Calculated properties

- Br5HfITi (Cm): r2SCAN+D3(BJ) (remark: doubtful: the cell and its end members may not have kept one structure) energy of mixing from Ti2Br5I and Hf2Br5I in the Amm2 structure -44.87 meV/atom